{"compound": "non-crystalline InGaZnO4", "system": "In atom (bonded to 5 O; 3.44 Å from the defect) at an O vacancy holding one H (charge +1; as H on metal; the missing O was bonded to 1 In, 1 Ga and 1 Zn; nearest metals Ga at 2.0 Å, Zn at 2.0 Å, In at 2.5 Å, Zn at 3.2 Å and In at 3.4 Å)", "method": "LAK on r2SCAN geometries", "remark": "such values missed their lab check, which had only other elements; a learned potential made the glass", "quadrupole coupling C_Q of ¹¹⁵In [MHz]": 217}